First-principles data

Crystal  Symmetry  System  Functional  Remark  Result
tricobalt boride (100)  Pnma  5.1 Å film  PBEsol  -  surface formation energy 3.26 J/m2
Ra2CaPtO6  Fm-3m  Cl substituting for O, 1 in 24  HSE06  doubtful: the cell isn't fully relaxed  density of electronic states g(E) within roughly 0.4 eV on either side of the Fermi level 0.292 states/eV per atom
ordered PtSe1.5Te0.5  P2/m  nanosheet, 2 layers  LDA  -  density of electronic states g(E) within roughly 0.2 eV on either side of the Fermi level 0.247 states/eV per atom
Cd2SeTe  P4/nmm  -  vdW-DF3-opt2  -  theoretical E_gap 0.00 eV
PtAl3 (100)  Pnma  3.4 Å film  mBEEF  -  electron work function 4.76 eV
Cu2ZrSSeTe (001)  C2/m  14.0 Å film  PBEsol  -  ionisation energy 4.16 eV
UCuBi2  P4/nmm  -  HSE06  not the ground state  net magnetic moment μ 0.60 μ_B/atom
MgTi2C  R-3m  neutral Mg vacancy, 28-atom cell  PBEsol  doubtful: the average over energy may be far from the value at the Fermi level itself, and can even change the other way  density of electronic states g(E) within roughly 0.4 eV on either side of the Fermi level 0.582 states/eV per atom
ordered Ga0.5Al0.5Te  P-6m2  zinc incorporated on the gallium sublattice (Zn_Ga), 1 in 8  BEEF-vdW  doubtful: it includes the strain energy of another functional's geometry  ΔE_sub 0.39 eV
SrMg6La5  C2/m  neutral missing lanthanum atom (V_La) (site 2 of 3), 24-atom cell, from the pure elements  r2SCAN  -  energy of formation 1.78 eV
La3Au2  Fmmm  -  r2SCAN  -  θ_D from the mean sound velocity 152.1 K
Sr2TiTaO6  Fm-3m  neutral titanium-on-tantalum antisite defect (Ti_Ta), 40-atom cell  optB86b-vdW  -  density of electronic states g(E) within roughly 0.4 eV on either side of the Fermi level 0.196 states/eV per atom
BaPd2P4 (100)  I4/mmm  10.2 Å film  PBEsol  -  density of electronic states g(E) within roughly 0.2 eV on either side of the Fermi level 0.217 states/eV per atom
Li2AlBSe4  C2  -  M08-SO  -  theoretical E_gap 5.02 eV
Y8Ge5Te  I-4  -  SCAN  -  density of electronic states g(E) within roughly 0.4 eV on either side of the Fermi level 0.660 states/eV per atom
BaNi2P2O8  R-3  germanium incorporated on the phosphorus sublattice (Ge_P), 1 in 8  BEEF-vdW  not the ground state  total spin moment m_s of the cell 15 μB; maximum site-projected spin moment 1.594 μB